gamma-indium monoselenide, Si at an interstitial site (Si_i); HSE06; distance from the Si atom to its nearest neighbour, Se (charge +2): 2.73 Å; distance from the Si atom to its nearest neighbour, Se (charge 0): 2.38 Å
cristobalite-like germanium diselenide [I-42d, #122], substitutional Si on the Ge site (Si_Ge); HSE06 (remark: this charge state isn't settled); distance from the Si atom to its nearest neighbour, Se (charge 0): 2.28 Å; displacement of the Si atom from the lattice site (charge 0): 0.01 Å; distance from the Si atom to its nearest neighbour, Se (charge -2): 2.23 Å; displacement of the Si atom from the lattice site (charge -2): 0.14 Å